Calculated properties

| Formula | Symmetry | System | Functional | Remark | Result | measured |
|---|---|---|---|---|---|---|
| β-MoSi$_2$ | - | -0.5% strain applied along the [11$\bar{2}$0] axis | mTASK | - | onset energy of strong light absorption (abs. coeff. 10/μm) 1.542 eV; reflectance R at λ = 589 nm 52.59 %; RI at 589 nm 5.769; k (589 nm) 1.690; RI at 193 nm 3.115; k (193 nm) 3.475 | unstrained MoSi2 (C11b, I4/mmm): refractive index 4.781 (single crystal, at 619.9 nm, along c, ellipsometry) |
| wurtzite HgSe | P63mc | - | HSE06 | doubtful: it includes the strain energy of another functional's geometry | total energy with respect to the NaCl-type structure -212.3 meV per atom | - |
| rhombohedral Ga$_3$Al$_2$N$_4$P | R3m, rhombohedral | +1.2% strain applied along the [0001] axis | MS-B86bl | - | D(E) averaged from about 0.2 eV below to about 0.2 eV above E$_F$ 0.058 states/eV per atom | - |
| monoclinic Y$_2$CBrCl | Cm, monoclinic | R3m ordering | PET-OMAD-S+D3(BJ) (machine-learned potential) | - | V/N 21.1 Å³ per atom | - |
| cubic C$_{12}$O$_{12}$Ru$_4$S$_4$ | I$\bar{4}$3m, cubic | pressure: 1.5 GPa | GW (G0W0 from PBE) | - | calculated band-gap energy 4.16 eV | - |
| monoclinic VMo$_2$S$_4$ | C2/m, monoclinic | - | r²SCAN | - | D(E) averaged from about 0.2 eV below to about 0.2 eV above E$_F$ 0.346 states/eV per atom; spin polarization near the Fermi level 27.69 %; largest local magnetic moment (spin contribution) 2.238 Bohr magnetons | - |
| trigonal Cr$_5$W$_4$ | P$\bar{3}$m1, trigonal | - | OFR2 | - | V/N 13.3 Å³ per atom | - |
| trigonal SrNiTeO$_6$ | P312, trigonal | - | PBEsol | - | elastic tensor component C$_{13}$ 61.92 GPa; elastic tensor component C$_{33}$ 128.7 GPa; elastic tensor component C$_{44}$ 43.83 GPa; VRH Poisson's ratio 0.297; longitudinal wave velocity of the polycrystalline aggregate 5.810 km/s; polycrystalline transverse sound velocity 3.123 km/s | - |
| tetragonal Ti$_4$TaC$_5$ | I4/m, tetragonal | pressure: 5 GPa | r²SCAN | - | D(E) averaged from about 0.2 eV below to about 0.2 eV above E$_F$ 0.197 states/eV per atom | - |
| hexagonal PtCo$_3$Ge$_2$ | P$\bar{6}$m2, hexagonal | - | PBEsol | - | V/N 12.4 Å³ per atom | - |
| monoclinic HfZrMo$_4$O$_{16}$ | C2/m, monoclinic | +3% strain applied along the [100] axis | PBEsol | - | distance from zirconium to the furthest atom in its first coordination sphere 2.084 Å | - |
| tetragonal Pb$_2$ZrO$_2$Se$_2$ | I4/mmm, tetragonal | - | HSE06 | - | calculated band-gap energy 1.76 eV | - |